{"compound": "bare Cu(111)", "system": "full inhibitor layer of 1,2,4-triazole (bound by triazole → C2H2N3* + ½ H2), 1.48 nm² cell, 5.4 molecules per nm²", "method": "r2SCAN+rVV10", "work function [eV]": 5.89}
{"compound": "epitaxial Os strained to the in-plane lattice of Ir(100)", "system": "1-monolayer film", "method": "r2SCAN+rVV10", "work function [eV]": 5.62, "shortest distance from the first layer to substrate Ir [Å]": 2.62, "Bader charge per atom of the first layer [e]": 0.08, "magnitude of the top layer's Hirshfeld spin moment per atom [μB]": 0.00, "top layer's d-band centre relative to the Fermi level [eV]": -1.65}
{"compound": "CH3 adlayer on the Al-terminated γ-TiAl(110) surface", "system": "lateral cell area: 1.37 nm²", "method": "rev-vdW-DF2", "remark": "the surface itself rearranges; at best metastable in rev-vdW-DF2; lies above a mixture of thinner and denser layers in rev-vdW-DF2; may be far too high, as forms that rebuild the surface were set aside", "work function (13.9 per nm²) [eV]": 4.23, "mean Bader charge per adsorbate (13.9 per nm²) [e]": -0.86}
{"compound": "an adlayer of atomic F on Al/Ir-terminated IrAl(110)", "system": "1.02 nm² cell", "method": "rev-vdW-DF2", "work function (1.0 per nm²) [eV]": 5.75, "mean Bader charge per adsorbate (1.0 per nm²) [e]": -0.88}